r²SCAN shifted to the HSE06 gap predicts that Rb2Be3Se4 in Ibam has a RI (long-wavelength limit) of 2.14, an ε_inf of 4.56, an optical constant n at 589 nm of 2.21, a zero-frequency electronic birefringence Δn(0) of 0.054, a 589 nm birefringence of 0.061 and an Abbe value of 23.
r²SCAN shifted to the HSE06 gap + SOC predicts that Rb3BiSc2Se6 in C2/m has a RI (long-wavelength limit) of 2.55, an ε_inf of 6.51, an optical constant n at 589 nm of 2.84, a zero-frequency electronic birefringence Δn(0) of 0.245, a 589 nm birefringence of 0.392 and an Abbe value of 5.1.
r²SCAN shifted to the HSE06 gap predicts that As2O6Sr in C2/c, #15 has a RI (long-wavelength limit) of 1.78, an ε_inf of 3.17, an optical constant n at 589 nm of 1.80, a zero-frequency electronic birefringence Δn(0) of 0.062, a 589 nm birefringence of 0.064 and an Abbe value of 52.
r²SCAN shifted to the HSE06 gap + SOC gives AgBiBr6Li2 in C2, #5 a RI (long-wavelength limit) of 2.22, an ε_inf of 4.92, an optical constant n at 589 nm of 2.42, a zero-frequency electronic birefringence Δn(0) of 0.118, a 589 nm birefringence of 0.201 and an Abbe value of 5.5.
r²SCAN shifted to the HSE06 gap gives Ca(IO3)2·H2O in P21/c, #14 a RI (long-wavelength limit) of 1.88, an ε_inf of 3.52, an optical constant n at 589 nm of 1.92, a zero-frequency electronic birefringence Δn(0) of 0.079, a 589 nm birefringence of 0.086 and an Abbe value of 32. Measurements on it find a refractive index of 1.7985 (brueggenite, at 589 nm).
r²SCAN shifted to the HSE06 gap predicts that Cu2S2Sr in Pnma, #62 has a RI (long-wavelength limit) of 2.65, an ε_inf of 7.04, an optical constant n at 589 nm of 2.95, a zero-frequency electronic birefringence Δn(0) of 0.132, a 589 nm birefringence of 0.167 and a direct-transition absorption onset at α = 1 × 10⁴ cm⁻¹ of 2.08 eV.
r²SCAN shifted to the HSE06 gap gives full-Heusler Fe2GeTi a RI (long-wavelength limit) of 4.42, an ε_inf of 19.5, an optical constant n at 589 nm of 5.32, a direct-transition absorption onset at α = 1 × 10⁴ cm⁻¹ of 1.79 eV, a calculated onset–gap separation (E_onset − E_gap) of 0.02 eV and a direct-transition absorption onset at α = 10 × 10⁴ cm⁻¹ of 2.17 eV.
r²SCAN shifted to the HSE06 gap predicts that Al4As4CdSe in R3m, #160 has a RI (long-wavelength limit) of 2.78, an ε_inf of 7.74, an optical constant n at 589 nm of 3.05, a zero-frequency electronic birefringence Δn(0) of 0.048, a 589 nm birefringence of 0.068 and a direct-transition absorption onset at α = 1 × 10⁴ cm⁻¹ of 2.48 eV.
r²SCAN+U shifted to the HSE06 gap gives HfMn2O8W in Cmmm, #65 a RI (long-wavelength limit) of 2.25, an ε_inf of 5.06, an optical constant n at 589 nm of 2.34, a zero-frequency electronic birefringence Δn(0) of 0.306, a 589 nm birefringence of 0.334 and a direct-transition absorption onset at α = 1 × 10⁴ cm⁻¹ of 2.98 eV.
r²SCAN+U shifted to the HSE06 gap predicts that Ca4FeO24Si8Zn3 in P1, #1 has a RI (long-wavelength limit) of 1.73, an ε_inf of 3.00, an optical constant n at 589 nm of 1.75, a zero-frequency electronic birefringence Δn(0) of 0.033, a 589 nm birefringence of 0.034 and an Abbe value of 59.
r²SCAN+rVV10 shifted to the HSE06 gap predicts that C16H15N3OS in P-1, #2 has a RI (long-wavelength limit) of 1.80, an ε_inf of 3.23, an optical constant n at 589 nm of 1.84, a zero-frequency electronic birefringence Δn(0) of 0.186, a 589 nm birefringence of 0.208 and an Abbe value of 23.
r²SCAN+rVV10 shifted to the HSE06 gap predicts that Cs2Pa2S7Sr in I4/mmm, #139 has a RI (long-wavelength limit) of 2.36, an ε_inf of 5.59, an optical constant n at 589 nm of 2.65, a zero-frequency electronic birefringence Δn(0) of 0.071, a 589 nm birefringence of 0.022 and a direct-transition absorption onset at α = 1 × 10⁴ cm⁻¹ of 2.53 eV.
r²SCAN+rVV10 shifted to the HSE06 gap predicts that Ag2CdPdCl6 in P1 has a RI (long-wavelength limit) of 2.11, an ε_inf of 4.45, an optical constant n at 589 nm of 2.30, a zero-frequency electronic birefringence Δn(0) of 0.329, a 589 nm birefringence of 0.525 and a direct-transition absorption onset at α = 1 × 10⁴ cm⁻¹ of 2.49 eV.
r²SCAN shifted to the HSE06 gap predicts that SrYAgS3 in Cmcm has a RI (long-wavelength limit) of 2.41, an ε_inf of 5.79, an optical constant n at 589 nm of 2.54, a zero-frequency electronic birefringence Δn(0) of 0.047, a 589 nm birefringence of 0.055 and an Abbe value of 13.
r²SCAN+rVV10 shifted to the HSE06 gap predicts that Cs3PSe7Sn in P-1, #2 has a RI (long-wavelength limit) of 2.25, an ε_inf of 5.05, an optical constant n at 589 nm of 2.44, a zero-frequency electronic birefringence Δn(0) of 0.212, a 589 nm birefringence of 0.299 and a direct-transition absorption onset at α = 1 × 10⁴ cm⁻¹ of 2.51 eV.
r²SCAN+rVV10 shifted to the HSE06 gap gives BrI2PbTl in Cmcm, #63 a RI (long-wavelength limit) of 2.42, an ε_inf of 5.86, an optical constant n at 589 nm of 2.61, a zero-frequency electronic birefringence Δn(0) of 0.160, a 589 nm birefringence of 0.222 and an Abbe value of 9.7.